## MgGeO$_2$ [#99]
rev-vdW-DF2 results
mass density: 3.406 g/cm^3
mean nearest-neighbour distance: 1.999 Å
unit-cell parameter a: 3.773 Å
mean bond length between the Ge site and its 4 nearest neighbours: 2.100 Å